DFT results

Cs₂Bi₂O₅ (P1), (010)-oriented surface / r2SCAN meta-GGA / surface energy: 0.25 J m⁻²